First-principles data

| Compound | Symmetry | System | Functional | Remark | Substitution energy [eV] |
|---|---|---|---|---|---|
| Nb3MnSe6 | P6322 | S substituting for Se, 1 in 24 | r2SCAN | - | -0.47 |
| fcc Co | - | substitutional Sb (Sb(Co)), 1/27 substitution | PET-OMat-S (machine-learned potential) | - | 0.54 |
| Ba3Sn2O7 | I4/mmm | Cr substituting for Sn, 1 in 4 | r2SCAN | doubtful | -0.42 |
| monoclinic TiS3 | No. 11 | Zr replacing Ti (Zr(Ti)), 1/8 substitution | LDA | doubtful: it includes the strain energy of another functional's geometry | -0.82 |
| orthorhombic LaCo5P3 | No. 63 | Cl replacing P (Cl(P)) (6-fold site), 1/12 substitution | optPBE-vdW | - | 2.67 |
| orthorhombic TaWMo2Se8 | No. 44 | Ga replacing Mo (Ga(Mo)), 1/4 substitution | rVV10 | - | 3.36 |
| L12 VRh3 | - | Au replacing Rh (Au(Rh)), 1/24 substitution | r2SCAN+SOC | - | 0.73 |
| cubic K2RuBr6 | No. 225 | S replacing Br (S(Br)), 1/24 substitution | LDA | doubtful: it includes the strain energy of another functional's geometry | 1.52 |
| orthorhombic Pb6Se5Te | No. 47 | As replacing Se (As(Se)) (site 2 of 3), 1/20 substitution | PBEsol | doubtful: the k-mesh, or the interpolation on it, may be too coarse | 1.31 |
| 2H-NbSe2 | - | O replacing Se (O(Se)), 1/16 substitution | r2SCAN+D3(BJ)-ATM | doubtful: the cells may differ in a second way, such as a distortion that only some of them made, so their differences needn't come from the stated change | -2.00 |
| Ti7CuAl6 | P2/m | Mo substituting for Ti (site 2 of 4), 1 in 14 | r2SCAN+SOC | doubtful: it includes the strain energy of another functional's geometry | 0.34 |
| V2IrCoGe2 | Pm | W substituting for V (site 2 of 8), 1 in 16 | PBEsol | - | 1.10 |
| Ta4WC2N3 | P3m1 | V substituting for Ta (site 2 of 4), 1 in 16 | r2SCAN+SOC | doubtful: it includes the strain energy of another functional's geometry | 0.30 |
| HfSe3 | P21/m | Be substituting for Se (site 3 of 3), 1 in 24 | r2SCAN+rVV10 | doubtful: it includes the strain energy of another functional's geometry | 1.85 |
| orthorhombic PtSi | - | Ag replacing Si (Ag(Si)), 1/16 substitution | rev-vdW-DF2 | doubtful: it includes the strain energy of another functional's geometry | 0.66 |
| weberite-type Na2Te2O7 | - | Mg replacing Na (Mg(Na)) (site 1 of 2), 1/8 substitution | r2SCAN | - | -1.37 |
| delafossite YCuO2 | No. 166 | In replacing Cu (In(Cu)), 1/13 substitution | PET-OMat-S (machine-learned potential) | - | 0.51 |
| monoclinic Mo2Sb3 | No. 12 | Sn replacing Sb (Sn(Sb)) (site 3 of 3), 1/18 substitution | optB88-vdW | doubtful: it includes the strain energy of another functional's geometry | -0.02 |
| tetragonal Mn2FeNi | No. 123 | Cu replacing Fe (Cu(Fe)), 1/8 substitution | PET-OMat-S (machine-learned potential) | - | 0.11 |
| HfZr3Sb2As2 | P3m1 | Ge substituting for As (next to 6 Zr), 1 in 8 | OFR2 | doubtful: it includes the strain energy of another functional's geometry | 0.88 |
| 2H-TaS2 | No. 194 | Ge replacing S (Ge(S)), 1/16 substitution | rev-vdW-DF2 | doubtful: it includes the strain energy of another functional's geometry | 2.65 |
| monoclinic W2As3 | No. 12 | Ir replacing W (Ir(W)) (8-fold site), 1/12 substitution | r2SCAN | - | 0.09 |
| orthorhombic ordered Mg0.5Zn1.5Ga | No. 71 | Ca replacing Mg (Ca(Mg)), 1/6 substitution | HSE06 | - | -0.96 |
| rhombohedral VCo2Si3 | No. 160 | Ni replacing Co (Ni(Co)) (next to 7 Si and 1 V), 1/8 substitution | MS1 | doubtful: it includes the strain energy of another functional's geometry | -0.17 |